Simulation summary

| Compound | Symmetry | System | Functional | Remark | Result |
|---|---|---|---|---|---|
| amorphous Ga-Zn mixed oxide with a molar Ga-to-Zn ratio of 1:5 | - | O atom (bonded to 5 Zn; 2.91 Å from the defect) at interstitial H (charge +1; as a hydroxyl; nearest metals Zn at 2.4 Å, Zn at 2.5 Å, Zn at 2.5 Å, Zn at 2.6 Å and Zn at 2.8 Å) | r²SCAN | such values missed their lab check; a learned potential made the glass; includes a lasting rearrangement of the glass | ¹⁷O quadrupole coupling C_Q (eQV_zz/h) 2.81 MHz; electric-field-gradient (EFG) asymmetry η 0.07 |
| SiO2 on Si0.5Ge0.5(001) strained to the silicon lattice | - | Si dangling bond (backed by two Si and one Ge, a centre of the Pb family) with added F near the interface, 0.9 angstroms inside the Si0.5Ge0.5 from interface 1 | HISS | one site in one model; the site was built around H, so may be tight; a lower structure may be missing; the passivant doesn't stay bonded at the defect; the defect moves or rebonds away from this site; its rebonding leaves an atom further out short of a bond; not checked against measurements | fluorine binding energy (positive when bound, relative to the free atom) for a charge-conserving reaction at q = -1 3.72 eV |
| Ta on W's site in free-standing monolayer WS2 (2H) under 2% biaxial tension | - | - | HSE | - | favored charge state with the Fermi energy at the gap centre -1 e; upper end of the range of stable charges 0.00 e; most negative thermodynamically stable charge -1 e |
| displacement of 3 H2O from [La(C2H3O2)(H2O)8]²⁺(aq) by C2H3O2⁻(aq) to form [La(C2H3O2)2(H2O)5]⁺(aq) | - | ligand, in any protonation state: acetate | LC-ωPBE-D3(BJ)/SMD//B3LYP-D4 with no outer waters | the same calculation in ωB97M-V/SMD missed its lab check; the method's mean absolute error on like measurements is 10.4 log units | log stability constant (log₁₀ K) at 25 °C 7.8 |
| pre-reactive complex in the gas-phase reaction of HfF4 with (CH3)3CNH2 forming Hf((CH3)3CNH)F3 and HF | - | S = 0 | r²SCAN-D4//ωB97X-D3(BJ) | not checked against measurements | H − H(separated reactants) at 298 K -109.4 kJ mol⁻¹ |
| 4H-SiC | P63mc | Si on C's site next to interstitial F, 4H polytype, charge 0, spin 1/2, on the hexagonal site of C, about Cs symmetry | r²SCAN on HSE06 geometries | this charge is never the stable one | integrated spin density summed over all C sites 0.32 electrons; integrated spin density summed over all F sites 0.07 electrons; integrated spin density summed over all Si sites 0.61 electrons |
| Si0.5Ge0.5(100)-(2×1), with one H on each dimer atom | - | C atom (in C4H9O; bonded to 2 H and 2 C; one of 2 alike) of reacted butanal (turned into C4H9O (with H from the slab, on Si)), coverage 0.82 per nm² | r²SCAN ΔSCF on r²SCAN+rVV10 geometries | not checked against measurements; one random arrangement of the alloy; other products may be lower | core-level C 1s binding-energy shift (relative to C bonded to 2 H and 2 C in gaseous butanal, a mean over 2 such atoms) -1.81 eV; initial-state part of the C 1s shift (relative to C bonded to 2 H and 2 C in gaseous butanal, a mean over 2 such atoms) -0.24 eV; final-state (screening) part of the C 1s shift (relative to C bonded to 2 H and 2 C in gaseous butanal, a mean over 2 such atoms) -1.57 eV |
| monoclinic HfO2 | - | La-F pair (La_Hf–F_i), q = -2 | r²SCAN | - | QTAIM charge of a single O atom 3.0 Å away from the defect centre -1.36 e; QTAIM charge of a single O atom 3.1 Å away from the defect centre -1.35 e; QTAIM charge of a single Hf atom 3.2 Å away from the defect centre 2.66 e; QTAIM charge of a single O atom 3.3 Å away from the defect centre -1.33 e; QTAIM charge of a single O atom 3.4 Å away from the defect centre -1.33 e; mean Bader charge on 2 O atoms at 3.6 Å from the defect centre -1.35 e |
| gaseous TiCl4(NCMe)⁻ | - | doublet, in loosely held pieces, anion of: (acetonitrile)tetrachlorotitanium | ωB97X-D3(BJ) | - | lowest net atomic charge on Cl from Hirshfeld population analysis -0.30 e; highest Hirshfeld charge on any Cl atom -0.29 e; minimum stockholder (Hirshfeld) spin population at an individual Cl atom 0.02; maximum Hirshfeld spin population on a single Cl atom 0.03 |
| polar orthorhombic (Pca21) ZrO2 with Er on 6.25% of the cation sites and compensating vacancies on 1.56% of the O sites | - | (111) film at +2% biaxial strain, one quasi-random Zr30Er2O63 cell, uniform polarization reversal with the polar and spacer layers swapping roles | r²SCAN+rVV10 | not checked against measurements | switching barrier Eb 16.5 meV per formula unit; energy of the switched state referenced to the as-built state, dopants staying on the same sites 9.1 meV per formula unit; half of the polarisation reversal 2P_s along the c-axis 41.0 μC/cm²; spontaneous polarisation normal to the film surface, Ps,⊥ 23.3 μC/cm² |
| a-SiO2/a-InGaZnO4 stack | - | Zn atom (bonded to 4 O at 1.92 to 2.19 Å; 3.3 Å from the defect's centre; 6.2 Å into the amorphous InGaZnO4 from the interface) at an O vacancy with added 2 H (charge +4; 6.0 Å into the amorphous InGaZnO4 from the interface) in a stack | PBEsol ΔSCF on HSE06 geometries | atoms' shifts narrowly missed their lab check; one small model of the interface; includes a wider rearrangement of the stack; an unsure alignment; the passivant doesn't stay bonded at the defect | Zn 2p chemical shift relative to the same atom in the absence of the defect 0.98 eV; contribution of initial-state effects to the zinc 2p XPS shift compared with the same atom without the defect 1.02 eV; screening part of the defect-induced Zn 2p core-level shift (same atom, with vs. without the defect) -0.04 eV |
| thermal ALD of TiSi2 on Si/Ti-terminated C54-TiSi2(131) (axes a < b < c) from Ti(CH3CH(CH3)O)4, then SiH3N(CH3)2 | - | doses: 10 Pa for 2 s then 100 Pa for 10 s, with 5 s purges | a mean-field microkinetic model on optB88-vdW//rev-vdW-DF2 (worse than guessing on published processes) | this model missed its lab check; growth from the precursor alone may be false; the model has no sink for the precursor's carbon, so any that stays limits growth; saturation is unsure, as dense layers rebuild the surface; no growth of TiSi2, with solid SiC favoured; that may be false, as this functional puts deposition too far uphill | net per-cycle Si growth at 400 °C 0.00 atoms/nm²; net per-cycle Ti growth at 400 °C 0.00 atoms/nm² |